Task: estimate the r²SCAN result for a Zn atom (neighbours O at 1.93, 1.94, 1.96 and 2.28 Å; nearest metal Zn at 2.84 Å; 2.06 Å from the defect) at an O vacancy (charge +1; the missing O was bonded to 1 Ga and 3 Zn; nearest metals Zn at 1.9 Å, Zn at 2.0 Å, Zn at 2.1 Å, Ga at 2.1 Å and Ga at 3.2 Å) in a-GaZnO (Ga:Zn = 1:1) (remark: not checked against measurements; a learned potential made the glass; the isotropic part lacks core polarization; this form is never the stable one in HSE06).
Answer: isotropic part of the ⁶⁷Zn hyperfine interaction 64.5 MHz, smallest-magnitude ⁶⁷Zn A-tensor principal component 60.2 MHz, ⁶⁷Zn hyperfine tensor eigenvalue of second-largest magnitude 61.6 MHz and largest-magnitude ⁶⁷Zn A-tensor principal component 71.9 MHz

Q: What does HSE06 on r2SCAN geometries give for a Zn atom (neighbours O at 1.92, 1.94 and 1.96 Å; nearest metal Zn at 2.75 Å; 1.72 Å from the defect) at an O vacancy (charge +1; the missing O was bonded to 2 In and 2 Zn; nearest metals Zn at 1.7 Å, In at 2.3 Å, In at 2.8 Å, Zn at 3.1 Å and Ga at 3.1 Å) in amorphous phase of In-Ga-Zn-O with 1:1:2 cation stoichiometry (remark: not checked against measurements; a learned potential made the glass; it may ionize in a larger cell; the isotropic part lacks core polarization; this form is never the stable one in HSE06)?
A: The isotropic part of the ⁶⁷Zn hyperfine interaction is 191 MHz, the smallest-magnitude ⁶⁷Zn A-tensor principal component is 181 MHz, the ⁶⁷Zn hyperfine tensor eigenvalue of second-largest magnitude is 183 MHz and the largest-magnitude ⁶⁷Zn A-tensor principal component is 208 MHz.

Task: estimate the r²SCAN result for a Zn atom (neighbours O at 1.88, 1.93 and 1.95 Å; nearest metal In at 2.73 Å; 1.98 Å from the defect) at an O vacancy (charge +1; the missing O was bonded to 1 In and 3 Zn; nearest metals In at 1.6 Å, Zn at 2.0 Å, Zn at 2.2 Å, Zn at 2.6 Å and Zn at 3.0 Å) in amorphous phase of In-Ga-Zn-O with 5:1:6 cation stoichiometry (remark: not checked against measurements; a learned potential made the glass; the isotropic part lacks core polarization; this form is never the stable one in HSE06).
Answer: isotropic part of the ⁶⁷Zn hyperfine interaction 51.7 MHz, smallest-magnitude ⁶⁷Zn A-tensor principal component 41.5 MHz, ⁶⁷Zn hyperfine tensor eigenvalue of second-largest magnitude 48.6 MHz and largest-magnitude ⁶⁷Zn A-tensor principal component 65.2 MHz

Q: What does HSE06 on r2SCAN geometries give for a Zn atom (neighbours O at 1.94, 1.95 and 2.06 Å; nearest metal Zn at 2.71 Å; 1.71 Å from the defect) at an O vacancy (charge +1; the missing O was bonded to 1 In and 2 Zn; nearest metals Zn at 1.6 Å, Zn at 1.7 Å, Zn at 2.7 Å, In at 3.0 Å and In at 3.1 Å) in amorphous phase of In-Ga-Zn-O with 1:1:4 cation stoichiometry (remark: not checked against measurements; a learned potential made the glass; it may ionize in a larger cell; the isotropic part lacks core polarization; this form is never the stable one in HSE06)?
A: The isotropic part of the ⁶⁷Zn hyperfine interaction is 246 MHz, the smallest-magnitude ⁶⁷Zn A-tensor principal component is 234 MHz, the ⁶⁷Zn hyperfine tensor eigenvalue of second-largest magnitude is 239 MHz and the largest-magnitude ⁶⁷Zn A-tensor principal component is 265 MHz.

Q: What does LAK on r2SCAN geometries give for a Zn atom (neighbours O at 1.91, 1.92 and 1.96 Å; nearest metal In at 2.81 Å; 2.18 Å from the defect) at an O vacancy (charge +1; the missing O was bonded to 1 In, 1 Ga and 1 Zn; nearest metals In at 1.8 Å, Ga at 2.2 Å, Zn at 2.2 Å, Zn at 2.8 Å and Ga at 3.0 Å) in a-InGaZnO₄ model prepared by cooling at 3 K/ps (remark: not checked against measurements; a learned potential made the glass; it may ionize in a larger cell; the isotropic part lacks core polarization; this form is never the stable one in HSE06)?
A: The isotropic part of the ⁶⁷Zn hyperfine interaction is 127 MHz, the smallest-magnitude ⁶⁷Zn A-tensor principal component is 118 MHz, the ⁶⁷Zn hyperfine tensor eigenvalue of second-largest magnitude is 120 MHz and the largest-magnitude ⁶⁷Zn A-tensor principal component is 143 MHz.

Q: What does LAK on r2SCAN geometries give for a Zn atom (neighbours O at 1.93, 1.95 and 2.04 Å; H at 1.92 Å; nearest metal Zn at 2.95 Å; 1.92 Å from the defect) at an O vacancy holding one H (charge 0; as H on metal; the missing O was bonded to 2 Ga and 1 Zn; nearest metals Zn at 1.9 Å, Ga at 2.0 Å, Ga at 2.5 Å, Ga at 2.7 Å and Ga at 3.2 Å) in a-GaZnO (Ga:Zn = 2:1) (remark: not checked against measurements; a learned potential made the glass; the isotropic part lacks core polarization; this form is never the stable one in HSE06)?
A: The isotropic part of the ⁶⁷Zn hyperfine interaction is 14.5 MHz, the smallest-magnitude ⁶⁷Zn A-tensor principal component is 12.3 MHz, the ⁶⁷Zn hyperfine tensor eigenvalue of second-largest magnitude is 12.9 MHz and the largest-magnitude ⁶⁷Zn A-tensor principal component is 18.4 MHz.

Task: estimate the HSE06 on r2SCAN geometries result for a Zn atom (neighbours O at 1.93, 1.97 and 2.02 Å; H at 2.25 Å; nearest metal Zn at 2.89 Å; 2.18 Å from the defect) at an O vacancy holding one H (charge 0; as H on metal; the missing O was bonded to 1 Ga and 3 Zn; nearest metals Ga at 1.8 Å, Zn at 2.1 Å, Zn at 2.2 Å, Zn at 3.0 Å and Ga at 3.3 Å) in a-GaZnO (Ga:Zn = 1:2) (remark: not checked against measurements; a learned potential made the glass; the isotropic part lacks core polarization; this form is never the stable one in HSE06).
Answer: isotropic part of the ⁶⁷Zn hyperfine interaction 87.5 MHz, smallest-magnitude ⁶⁷Zn A-tensor principal component 81.8 MHz, ⁶⁷Zn hyperfine tensor eigenvalue of second-largest magnitude 86.5 MHz and largest-magnitude ⁶⁷Zn A-tensor principal component 94.1 MHz

Q: What does LAK on r2SCAN geometries give for a Zn atom (neighbours O at 1.93, 1.94, 2.00 and 2.01 Å; nearest metal Zn at 2.95 Å; 4.66 Å from the defect) at an O vacancy (charge +1; the missing O was bonded to 1 Ga and 3 Zn; nearest metals Zn at 1.7 Å, Zn at 2.0 Å, Zn at 2.6 Å, Ga at 2.7 Å and Ga at 3.4 Å) in amorphous phase of In-Ga-Zn-O with 1:3:6 cation stoichiometry (remark: not checked against measurements; a learned potential made the glass; the isotropic part lacks core polarization; this form is never the stable one in HSE06)?
A: The isotropic part of the ⁶⁷Zn hyperfine interaction is 6.8 MHz, the smallest-magnitude ⁶⁷Zn A-tensor principal component is 6.3 MHz, the ⁶⁷Zn hyperfine tensor eigenvalue of second-largest magnitude is 6.4 MHz and the largest-magnitude ⁶⁷Zn A-tensor principal component is 7.8 MHz.

Q: What does HSE06 on r2SCAN geometries give for a Zn atom (neighbours O at 2.01, 2.02, 2.04, 2.10 and 2.21 Å; nearest metal Zn at 2.89 Å; 2.58 Å from the defect) at interstitial H (charge 0; as H on metal; nearest metals Zn at 1.7 Å, Zn at 2.2 Å, Zn at 2.6 Å, In at 2.6 Å and Zn at 2.6 Å) in a-InZnO (In:Zn = 1:5) (remark: a learned potential made the glass; the isotropic part lacks core polarization; this form is never the stable one in HSE06)?
A: The isotropic part of the ⁶⁷Zn hyperfine interaction is -7.0 MHz, the smallest-magnitude ⁶⁷Zn A-tensor principal component is -6.7 MHz, the ⁶⁷Zn hyperfine tensor eigenvalue of second-largest magnitude is -7.1 MHz and the largest-magnitude ⁶⁷Zn A-tensor principal component is -7.2 MHz.

Task: estimate the r²SCAN result for a Zn atom (neighbours O at 1.91, 1.91 and 1.92 Å; nearest metal Zn at 3.08 Å; 2.05 Å from the defect) at an O vacancy (charge +1; the missing O was bonded to 2 In, 1 Ga and 1 Zn; nearest metals Zn at 2.1 Å, In at 2.2 Å, In at 2.3 Å, Ga at 2.5 Å and In at 3.3 Å) in amorphous phase of In-Ga-Zn-O with 1:2:1 cation stoichiometry (remark: not checked against measurements; a learned potential made the glass; the isotropic part lacks core polarization; this form is never the stable one in HSE06).
Answer: isotropic part of the ⁶⁷Zn hyperfine interaction 132 MHz, smallest-magnitude ⁶⁷Zn A-tensor principal component 124 MHz, ⁶⁷Zn hyperfine tensor eigenvalue of second-largest magnitude 126 MHz and largest-magnitude ⁶⁷Zn A-tensor principal component 146 MHz

Q: What does r²SCAN give for a Zn atom (neighbours O at 1.91, 1.95, 1.99 and 2.02 Å; nearest metal Zn at 2.91 Å; 2.35 Å from the defect) at interstitial H (charge 0; as H on metal; nearest metals Zn at 1.7 Å, In at 2.2 Å, Zn at 2.3 Å, Zn at 2.7 Å and In at 3.2 Å) in a-InZnO (In:Zn = 1:2) (remark: a learned potential made the glass; the structure isn't a minimum in HSE06; the isotropic part lacks core polarization; this form is never the stable one in HSE06)?
A: The isotropic part of the ⁶⁷Zn hyperfine interaction is -8.9 MHz, the smallest-magnitude ⁶⁷Zn A-tensor principal component is -6.4 MHz, the ⁶⁷Zn hyperfine tensor eigenvalue of second-largest magnitude is -8.6 MHz and the largest-magnitude ⁶⁷Zn A-tensor principal component is -11.6 MHz.

Task: estimate the LAK on r2SCAN geometries result for a Zn atom (neighbours O at 1.88, 1.95 and 1.96 Å; H at 1.73 Å; nearest metal Zn at 2.89 Å; 1.73 Å from the defect) at an O vacancy holding one H (charge 0; as H on metal; the missing O was bonded to 3 In; nearest metals In at 1.9 Å, In at 2.1 Å, In at 2.5 Å, Zn at 2.6 Å and In at 3.6 Å) in amorphous phase of In-Ga-Zn-O with 3:1:1 cation stoichiometry (remark: not checked against measurements; a learned potential made the glass; the isotropic part lacks core polarization; this form is never the stable one in HSE06).
Answer: isotropic part of the ⁶⁷Zn hyperfine interaction 8.7 MHz, smallest-magnitude ⁶⁷Zn A-tensor principal component 6.4 MHz, ⁶⁷Zn hyperfine tensor eigenvalue of second-largest magnitude 7.8 MHz and largest-magnitude ⁶⁷Zn A-tensor principal component 12.0 MHz

Q: What does HSE06 on r2SCAN geometries give for a Zn atom (neighbours O at 1.86, 1.98, 2.03 and 2.08 Å; nearest metal Ga at 2.67 Å; 4.87 Å from the defect) at an O vacancy holding one H (charge 0; as H on metal; the missing O was bonded to 3 Ga; nearest metals Ga at 1.6 Å, Ga at 1.8 Å, Ga at 2.0 Å, Ga at 3.5 Å and Ga at 3.5 Å) in a-GaZnO (Ga:Zn = 5:1) (remark: not checked against measurements; a learned potential made the glass; the structure isn't a minimum in HSE06; the isotropic part lacks core polarization; this form is never the stable one in HSE06)?
A: The isotropic part of the ⁶⁷Zn hyperfine interaction is 12.7 MHz, the smallest-magnitude ⁶⁷Zn A-tensor principal component is 11.9 MHz, the ⁶⁷Zn hyperfine tensor eigenvalue of second-largest magnitude is 12.2 MHz and the largest-magnitude ⁶⁷Zn A-tensor principal component is 13.9 MHz.

Q: What does LAK on r2SCAN geometries give for a Zn atom (neighbours O at 1.89, 1.94 and 2.03 Å; nearest metal Zn at 2.83 Å; 1.94 Å from the defect) at an O vacancy (charge +1; the missing O was bonded to 1 Ga and 2 Zn; nearest metals Ga at 1.8 Å, Zn at 1.9 Å, Zn at 2.0 Å, Zn at 3.2 Å and Ga at 3.2 Å) in a-GaZnO (Ga:Zn = 1:5) (remark: not checked against measurements; a learned potential made the glass; the isotropic part lacks core polarization; this form is never the stable one in HSE06)?
A: The isotropic part of the ⁶⁷Zn hyperfine interaction is 110 MHz, the smallest-magnitude ⁶⁷Zn A-tensor principal component is 101 MHz, the ⁶⁷Zn hyperfine tensor eigenvalue of second-largest magnitude is 104 MHz and the largest-magnitude ⁶⁷Zn A-tensor principal component is 124 MHz.

Q: What does r²SCAN give for a Zn atom (neighbours O at 1.93, 1.93, 2.00 and 2.00 Å; nearest metal Zn at 2.82 Å; 2.71 Å from the defect) at an O vacancy holding two H (charge +1; as two H on metals; the missing O was bonded to 4 Zn; nearest metals Zn at 1.7 Å, Zn at 2.0 Å, Zn at 2.5 Å, Zn at 3.2 Å and Zn at 3.5 Å) in a-InZnO (In:Zn = 1:3) (remark: a learned potential made the glass; the structure isn't a minimum in HSE06; the isotropic part lacks core polarization; this form is never the stable one in HSE06)?
A: The isotropic part of the ⁶⁷Zn hyperfine interaction is -8.1 MHz, the smallest-magnitude ⁶⁷Zn A-tensor principal component is -7.5 MHz, the ⁶⁷Zn hyperfine tensor eigenvalue of second-largest magnitude is -7.7 MHz and the largest-magnitude ⁶⁷Zn A-tensor principal component is -9.0 MHz.

Task: estimate the LAK on r2SCAN geometries result for a Zn atom (neighbours O at 1.91, 1.97 and 2.00 Å; nearest metal Zn at 2.86 Å; 2.16 Å from the defect) at an O vacancy (charge +1; the missing O was bonded to 1 In, 1 Ga and 2 Zn; nearest metals Ga at 1.8 Å, Zn at 2.2 Å, Zn at 2.3 Å, In at 2.5 Å and Zn at 3.5 Å) in amorphous phase of In-Ga-Zn-O with 2:1:3 cation stoichiometry (remark: not checked against measurements; a learned potential made the glass; the isotropic part lacks core polarization; this form is never the stable one in HSE06).
Answer: isotropic part of the ⁶⁷Zn hyperfine interaction 16.1 MHz, smallest-magnitude ⁶⁷Zn A-tensor principal component 12.4 MHz, ⁶⁷Zn hyperfine tensor eigenvalue of second-largest magnitude 13.6 MHz and largest-magnitude ⁶⁷Zn A-tensor principal component 22.5 MHz

Q: What does r²SCAN give for a Zn atom (neighbours O at 1.97, 1.97, 1.98 and 2.03 Å; nearest metal Ga at 2.91 Å; 4.94 Å from the defect) at an O vacancy (charge +1; the missing O was bonded to 1 In, 1 Ga and 1 Zn; nearest metals Ga at 1.8 Å, Zn at 1.9 Å, In at 2.4 Å, Zn at 3.3 Å and Zn at 3.4 Å) in amorphous phase of In-Ga-Zn-O with 2:1:2 cation stoichiometry (remark: not checked against measurements; a learned potential made the glass; the isotropic part lacks core polarization; this form is never the stable one in HSE06)?
A: The isotropic part of the ⁶⁷Zn hyperfine interaction is 16.9 MHz, the smallest-magnitude ⁶⁷Zn A-tensor principal component is 15.6 MHz, the ⁶⁷Zn hyperfine tensor eigenvalue of second-largest magnitude is 16.2 MHz and the largest-magnitude ⁶⁷Zn A-tensor principal component is 18.7 MHz.

Task: estimate the HSE06 on r2SCAN geometries result for a Zn atom (neighbours O at 1.95, 1.95, 1.97 and 2.06 Å; H at 2.03 Å; nearest metal Zn at 2.92 Å; 2.03 Å from the defect) at interstitial H (charge 0; as H on metal; nearest metals Zn at 2.0 Å, Zn at 2.1 Å, Ga at 2.8 Å, Zn at 2.9 Å and Ga at 3.0 Å) in amorphous In-Ga-Zn oxide (In:Ga:Zn = 2:2:1) (remark: a learned potential made the glass; the isotropic part lacks core polarization; this form is never the stable one in HSE06).
Answer: isotropic part of the ⁶⁷Zn hyperfine interaction -33.6 MHz, smallest-magnitude ⁶⁷Zn A-tensor principal component -27.4 MHz, ⁶⁷Zn hyperfine tensor eigenvalue of second-largest magnitude -35.2 MHz and largest-magnitude ⁶⁷Zn A-tensor principal component -38.3 MHz

Task: estimate the LAK on r2SCAN geometries result for a Zn atom (neighbours O at 1.94, 2.01 and 2.14 Å; nearest metal Ga at 2.87 Å; 2.02 Å from the defect) with the most spin in its sphere at an O vacancy (charge +1; the missing O was bonded to 2 In and 2 Zn; nearest metals Zn at 2.0 Å, Zn at 2.0 Å, In at 2.5 Å, In at 2.7 Å and Zn at 2.8 Å) in amorphous phase of In-Ga-Zn-O with 5:1:3 cation stoichiometry (remark: not checked against measurements; a learned potential made the glass; it may ionize in a larger cell; the isotropic part lacks core polarization; this form is never the stable one in HSE06).
Answer: isotropic part of the ⁶⁷Zn hyperfine interaction 374 MHz, smallest-magnitude ⁶⁷Zn A-tensor principal component 365 MHz, ⁶⁷Zn hyperfine tensor eigenvalue of second-largest magnitude 367 MHz and largest-magnitude ⁶⁷Zn A-tensor principal component 391 MHz

Q: What does HSE06 on r2SCAN geometries give for a Zn atom (neighbours O at 1.94, 2.01, 2.02 and 2.07 Å; H at 1.72 Å; nearest metal Zn at 2.99 Å; 1.72 Å from the defect) at interstitial H (charge 0; as H on metal; nearest metals Zn at 1.7 Å, Zn at 2.4 Å, In at 2.8 Å, In at 3.1 Å and Zn at 3.2 Å) in a-InZnO (In:Zn = 2:1) (remark: a learned potential made the glass; the structure isn't a minimum in HSE06; the isotropic part lacks core polarization; this form is never the stable one in HSE06)?
A: The isotropic part of the ⁶⁷Zn hyperfine interaction is -23.5 MHz, the smallest-magnitude ⁶⁷Zn A-tensor principal component is -4.9 MHz, the ⁶⁷Zn hyperfine tensor eigenvalue of second-largest magnitude is -27.7 MHz and the largest-magnitude ⁶⁷Zn A-tensor principal component is -38.0 MHz.

Task: estimate the LAK on r2SCAN geometries result for a Zn atom (neighbours O at 1.92, 1.97, 2.00 and 2.12 Å; H at 1.76 Å; nearest metal Zn at 2.88 Å; 1.76 Å from the defect) at interstitial H (charge 0; as H on metal; nearest metals Zn at 1.8 Å, Zn at 1.8 Å, In at 3.6 Å, In at 3.6 Å and Zn at 3.6 Å) in a-InZnO (In:Zn = 1:1) (remark: a learned potential made the glass; the isotropic part lacks core polarization; this form is never the stable one in HSE06).
Answer: isotropic part of the ⁶⁷Zn hyperfine interaction -61.7 MHz, smallest-magnitude ⁶⁷Zn A-tensor principal component -51.3 MHz, ⁶⁷Zn hyperfine tensor eigenvalue of second-largest magnitude -52.3 MHz and largest-magnitude ⁶⁷Zn A-tensor principal component -81.5 MHz

Task: estimate the r²SCAN result for a Zn atom (neighbours O at 1.92, 2.00, 2.05 and 2.05 Å; H at 1.90 Å; nearest metal Ga at 3.00 Å; 1.9 Å from the defect) at interstitial H (charge 0; as H on metal; nearest metals Zn at 1.9 Å, In at 2.1 Å, In at 2.4 Å, Zn at 2.8 Å and In at 3.3 Å) in amorphous phase of In-Ga-Zn-O with 3:1:2 cation stoichiometry (remark: a learned potential made the glass; the structure isn't a minimum in HSE06; the isotropic part lacks core polarization; this form is never the stable one in HSE06).
Answer: isotropic part of the ⁶⁷Zn hyperfine interaction -27.9 MHz, smallest-magnitude ⁶⁷Zn A-tensor principal component -17.1 MHz, ⁶⁷Zn hyperfine tensor eigenvalue of second-largest magnitude -28.6 MHz and largest-magnitude ⁶⁷Zn A-tensor principal component -37.9 MHz

Q: What does LAK on r2SCAN geometries give for a Zn atom (neighbours O at 1.87, 1.95, 1.97 and 2.12 Å; nearest metal Zn at 2.87 Å; 4.55 Å from the defect) at interstitial H (charge 0; as H on metal; nearest metals In at 1.9 Å, Ga at 2.5 Å, In at 3.0 Å, Zn at 3.2 Å and In at 3.3 Å) in amorphous phase of In-Ga-Zn-O with 2:1:1 cation stoichiometry (remark: a learned potential made the glass; the structure isn't a minimum in HSE06; the isotropic part lacks core polarization; this form is never the stable one in HSE06)?
A: The isotropic part of the ⁶⁷Zn hyperfine interaction is -6.0 MHz, the smallest-magnitude ⁶⁷Zn A-tensor principal component is -3.3 MHz, the ⁶⁷Zn hyperfine tensor eigenvalue of second-largest magnitude is -6.9 MHz and the largest-magnitude ⁶⁷Zn A-tensor principal component is -8.0 MHz.

Q: What does LAK on r2SCAN geometries give for a Zn atom (neighbours O at 1.90, 1.96, 1.98, 2.11 and 2.30 Å; nearest metal Ga at 2.70 Å; 5.19 Å from the defect) at an O vacancy (charge +1; the missing O was bonded to 1 In, 1 Ga and 1 Zn; nearest metals Ga at 1.7 Å, In at 2.0 Å, Zn at 2.5 Å, Ga at 3.2 Å and Ga at 3.5 Å) in amorphous phase of In-Ga-Zn-O with 1:4:1 cation stoichiometry (remark: not checked against measurements; a learned potential made the glass; the isotropic part lacks core polarization; this form is never the stable one in HSE06)?
A: The isotropic part of the ⁶⁷Zn hyperfine interaction is 8.8 MHz, the smallest-magnitude ⁶⁷Zn A-tensor principal component is 7.8 MHz, the ⁶⁷Zn hyperfine tensor eigenvalue of second-largest magnitude is 8.1 MHz and the largest-magnitude ⁶⁷Zn A-tensor principal component is 10.3 MHz.